Computed values

Formula, Symmetry, Case, Theory, Remark, Result, experimental value
ordered Sc0.25In0.25Al0.5N, "C2/m, no. 12", (100) in-plane biaxial strain of -0.8%, r2SCAN meta-GGA, without LO-TO splitting, highest-frequency Γ mode without LO–TO splitting 686 1/cm, -
Mg2GaSn, I4/mmm, on the lattice of Mg2AlSn, DFT (PBEsol), -, density of electronic states g(E) within roughly 0.2 eV on either side of the Fermi level 0.414 states/eV per atom; avg. Fermi velocity v_F 12.57 10⁵ m/s; unscreened plasma energy averaged over polarisation directions 9.322 eV; intraband plasma frequency ω_p (E ∥ ab) 9.871 eV; free-carrier plasma energy in the c direction 8.113 eV; ρ_0λ averaged over transport directions 7.654 10⁻¹⁶ Ω m², -
Sc2AlSiGe, Imm2, -, r2SCAN meta-GGA, -, minimum optical phonon frequency ω_min at the Γ point (imaginary modes negative) 131.8 1/cm, -
CoNi3Ga4Ge4, "I-42m, no. 121", -2.4% uniaxial strain parallel to [110], r²SCAN+rVV10, -, density of electronic states g(E) within roughly 0.4 eV on either side of the Fermi level 0.446 states/eV per atom; ΔE vs. the undeformed cell 4.639 meV per atom; uniaxial tensile stress (negative in compression) -4.168 GPa, -
InGaZnO4, R3m, -, r2SCAN meta-GGA, -, cell length a 3.319 angstrom; lattice parameter c 25.81 angstrom; crystal density 6.351 g/cm³; average nearest-neighbour interatomic distance 1.986 angstrom; minimum first-shell distance around Zn 1.974 angstrom; longest center-to-vertex distance in the Zn coordination polyhedron 1.997 angstrom, "InGaZnO4 (R-3m): density 6.1 g/cm³ (single crystal, epitaxial film, X-ray reflectivity)"
ordered MoSi0.5Ge1.5, "Amm2, no. 38", -, HSE06 hybrid DFT, -, θ_D^el 609.4 K, -
SnHg3Se2Te2, "Fmm2, no. 42", -, DFT-LDA, -, minimum optical phonon frequency ω_min at the Γ point (imaginary modes negative) 29.73 1/cm, -
CsKSn2O3, C2, -, HSE06 hybrid DFT, -, minimum optical phonon frequency ω_min at the Γ point (imaginary modes negative) 34.05 1/cm, -
Zn2SeTe, R3m, -, SG4, -, V/N 25.1 Å3/atom, -
Ga4Al2AsSb5, P3m1, -, HSE06 hybrid DFT, -, calculated band-gap energy 0.23 eV, -
MoN, "P63/mmc, no. 194", "+2.4% equibiaxial strain in (10-10), other strain components zero", PET-OMAD-S (machine-learned potential), -, minimum optical phonon frequency ω_min at the Γ point (imaginary modes negative) 102.2 1/cm, -
Cs2SCl6, "Fm-3m, no. 225", -, HSE06 hybrid DFT, -, calculated lowest direct band-gap energy E_dir 3.233 eV, -
PdRh2, "I4/mmm, no. 139", -, DFT (PBEsol), -, θ_D^el 427.8 K, -
MgAl2Se4, "R-3m, no. 166", -, rev-vdW-DF2, -, V/N 24.2 Å3/atom, -
Na2ZrCl6, R-3, -, rVV10, -, elastic stiffness constant C13 7.43 GPa; elastic stiffness constant C33 22.07 GPa; elastic stiffness constant C44 6.62 GPa; Hill-averaged Poisson ratio 0.267, -
MgLu2SiO6, R-3, -, DFT (PBEsol), -, V/N 10.1 Å3/atom, -